Simulation summary

With DFT (PBEsol), we obtain for tetragonal Cs3Rb2Br2I3 (I4/mmm) a C13 of 3.04 GPa, a C33 of 27.06 GPa and a C44 of 2.64 GPa.
Calculations on tetragonal SnSi4Ge5 (I-4m2) with r2SCAN meta-GGA yield a C13 of 48.81 GPa, a C33 of 134.8 GPa, a C44 of 66.71 GPa, a ν_VRH of 0.207, an empirically predicted hardness HV of 8.490 GPa and a longitudinal sound speed in the polycrystalline material of 5.909 km/s.
With rev-vdW-DF2, we obtain for trigonal SbBN2 (P-3m1) a C13 of 4.93 GPa, a C33 of 28.46 GPa, a C44 of 2.48 GPa and a ν_VRH of 0.278.
Calculations on tetragonal Cd2TeSe (P4/mmm) with rev-vdW-DF2 yield a C13 of 33.03 GPa, a C33 of 101.6 GPa, a C44 of 19.75 GPa, a ν_VRH of 0.307, a longitudinal sound speed in the polycrystalline material of 3.597 km/s and a vt (polycrystal) of 1.898 km/s.
With DFT (PBE), we obtain for trigonal BaInAs (P3m1) a C13 of 25.70 GPa, a C33 of 43.10 GPa and a C44 of 25.55 GPa.
With DFT (PBEsol), we obtain for CsTlTiBr6 (P3m1) a C13 of 2.11 GPa, a C33 of 13.07 GPa, a C44 of 1.27 GPa and a ν_VRH of 0.345.
With DFT (PBE), we obtain for tetragonal CdPdO2 (P4/mmm) a C13 of 64.52 GPa, a C33 of 126.6 GPa, a C44 of 7.33 GPa and a ν_VRH of 0.403.
Calculations on AlBNAs (P3m1) with r2SCAN meta-GGA yield a C13 of 51.05 GPa, a C33 of 357.7 GPa, a C44 of 78.89 GPa, a ν_VRH of 0.211, a longitudinal sound speed in the polycrystalline material of 8.539 km/s and a vt (polycrystal) of 5.167 km/s.
With DFT (PBE), we obtain for tetragonal BiInN2 (P4/mmm) a C13 of 83.18 GPa, a C33 of 236.9 GPa, a C44 of 73.03 GPa, a ν_VRH of 0.271, a longitudinal sound speed in the polycrystalline material of 4.884 km/s and a vt (polycrystal) of 2.736 km/s.
Calculations on trigonal YScAlN3 (P3m1) with DFT (PBE) yield a C13 of 86.90 GPa, a C33 of 410.7 GPa and a C44 of 113.0 GPa.
With PBE+D3, we obtain for PbSnCl6 (R3) a C13 of 7.10 GPa, a C33 of 18.39 GPa, a C44 of 6.53 GPa and a ν_VRH of 0.333.
Calculations on rhombohedral Ti2Si3C5 (R3m) with DFT (PBEsol) yield a C13 of 104.8 GPa, a C33 of 377.5 GPa, a C44 of 34.71 GPa, a ν_VRH of 0.326, a longitudinal sound speed in the polycrystalline material of 9.219 km/s and a vt (polycrystal) of 4.681 km/s.
With PBE+D3(BJ), we obtain for hexagonal WMoS2Se2 (P-6m2) a C13 of 11.89 GPa, a C33 of 66.18 GPa, a C44 of 21.93 GPa and a ν_VRH of 0.200.
Calculations on hexagonal VB2 with DFT (PBE) yield a C13 of 125.4 GPa, a C33 of 481.3 GPa, a C44 of 223.1 GPa, a ν_VRH of 0.170, a longitudinal sound speed in the polycrystalline material of 10.87 km/s and a vt (polycrystal) of 6.858 km/s.
Calculations on trigonal TiSi3C4 (P3m1) with GFN1-xTB (tight binding) yield a C13 of 100.5 GPa, a C33 of 326.2 GPa, a C44 of 60.23 GPa, a ν_VRH of 0.297, a longitudinal sound speed in the polycrystalline material of 9.640 km/s and a vt (polycrystal) of 5.182 km/s.
With DFT (PBEsol), we obtain for AgZn (P4/mmm) (started as P4/mmm) a C13 of 113.2 GPa, a C33 of 114.2 GPa, a C44 of 68.44 GPa, a ν_VRH of 0.403, a longitudinal sound speed in the polycrystalline material of 3.923 km/s and a vt (polycrystal) of 1.583 km/s.